According to HSE06@PBE, a two-dimensional (2D) nanosheet of Bi2GeSeTe3 (remark: doubtful) has an electron affinity (EA) of 4.2 eV. According to LDA, a two-dimensional (2D) nanosheet of BrI7Pb2Sn2 (+1% in-plane biaxial strain) (remark: doubtful) has an electron affinity (EA) of 4.5 eV. At the r²SCAN level, a two-dimensional (2D) nanosheet of PtTe2 shows an electron affinity (EA) of 4.1 eV. According to r2SCAN+rVV10, a sheet of ZrS2 (+4% uniaxial strain along a shortest lattice vector) has an electron affinity (EA) of 5.2 eV. At the PBE level, a two-dimensional (2D) nanosheet of In6S5Te (+0.75% uniaxial strain along the shortest lattice vector) (remark: doubtful) shows an electron affinity (EA) of 4.4 eV. At the SCAN level, a sheet of In2TeSe (+3% biaxial strain in its plane) (remark: doubtful) shows an electron affinity (EA) of 4.7 eV. According to PBE0@PBE, a two-dimensional (2D) nanosheet of MoSSe (+1% in-plane biaxial strain) (remark: doubtful) has an electron affinity (EA) of 3.1 eV. According to HSE06@PBE, a two-dimensional (2D) nanosheet of HfSSe (+2% in-plane biaxial strain) has an electron affinity (EA) of 4.6 eV. At the PBEsol level, a two-dimensional (2D) nanosheet of CGe shows an electron affinity (EA) of 2.8 eV. According to PBEsol, a two-dimensional (2D) nanosheet of CuF2 (lattice parameters set to AgF2 values) has an electron affinity (EA) of 6.2 eV. At the PBEsol level, a two-dimensional (2D) nanosheet of BiSbSe2Te (+2% uniaxial strain along the shortest lattice vector) shows an electron affinity (EA) of 4.9 eV. At the LDA level, a two-dimensional (2D) nanosheet of GeSe (+3% in-plane biaxial strain) shows an electron affinity (EA) of 3.8 eV. According to PBE, a sheet of MoS3 has an electron affinity (EA) of 5.4 eV. According to PBE0@PBE, a sheet of ZrAsBr (+1.2% uniaxial strain in its plane, at right angles to a shortest lattice vector) (remark: doubtful) has an electron affinity (EA) of 2.8 eV. According to PBEsol, a sheet of HfSn2S4Se2 (-1.2% biaxial strain in its plane) (remark: doubtful) has an electron affinity (EA) of 5.8 eV. According to PBE, a two-dimensional (2D) nanosheet of BN (+1% in-plane biaxial strain) has an electron affinity (EA) of 1.3 eV.